Computed values

| Compound | Space group | Case | Method | Remark | Result |
|---|---|---|---|---|---|
| cubic Ti₄Co₇Ge₆ (titanium cobalt germanide) | Im3̄m | 2 GPa | DFT-PBE | doubtful | average DOS within approximately ±0.4 eV of the Fermi level 0.601 states/eV per atom |
| trigonal ordered Si₀.₅Ge₀.₅ | P3̄m1 | biaxial ε∥ = +1.2%, (0001) plane | DFT-PBEsol | - | (0001) out-of-plane strain -0.370 % |
| tetragonal CdSnO₂ (cadmium tin oxide) | P4mm | with the lattice vectors of MgSnO₂ | LDA+U | - | calculated band gap 0.3 eV |
| grattarolaite (Fe₃PO₇) | - | ε_biax = -2.25% in the (0001) plane, all other strains zero | HSEsol | not the ground state | total magnetic moment per atom 1.4 μB/atom |
| V2CN | P4/mmm | - | RPBE | - | average DOS within approximately ±0.2 eV of the Fermi level 0.670 states/eV per atom; mean Fermi velocity ⟨vF⟩ 4.459 10⁵ m/s |
| rhombohedral SnGeSeTe | R3m | biaxial ε∥ = +0.5%, (112̄0) plane | DFT-PBE | - | mean atomic volume 28 Å3/atom |
| trigonal CdZn₇S₆Te₂ | P3m1 | - | Stillinger-Weber (force field) | - | Hill-averaged shear modulus GH 37.25 GPa; modulus of elasticity (Hill average) 99.42 GPa; elastic stiffness coefficient c11 177.3 GPa; elastic stiffness coefficient c12 86.52 GPa; elastic stiffness coefficient c13 64.50 GPa; elastic stiffness coefficient c33 131.8 GPa |
| Ge2InSbTe5 | Cm | +1.5% biaxial strain in the (100) plane | SevenNet-0 (machine-learned potential) | - | mean atomic volume 33 Å3/atom |
| Ir2NiCu | P-6m2 | - | DFT-r2SCAN | - | total magnetic moment per atom 0.6 μB/atom |
| zincblende copper(I) chloride | - | ε_biax = +1.5% in the (110) plane, all other strains zero | DFT-PBE | - | lowest optical phonon frequency at Γ (imaginary shown as negative) 112.5 cm⁻¹ |
| monoclinic In₃V₃N₈ (indium vanadium nitride) | Pm | ε_biax = +3.6% in the (001) plane, all other strains zero | DFT-PBE | - | hole effective mass (harmonic mean over directions) 1.712 m0; ΔE vs. the undeformed cell 30.63 meV atom⁻¹; average in-plane stress (tensile positive) 8.651 GPa |
| orthorhombic HfRu₂IrO₈ (hafnium ruthenium iridium oxide) | Pmmm | biaxial ε∥ = +3%, (100) plane | DFT-PBE | - | average DOS within approximately ±0.4 eV of the Fermi level 0.635 states/eV per atom; ΔE vs. the undeformed cell 22.63 meV atom⁻¹; average in-plane stress (tensile positive) 10.37 GPa |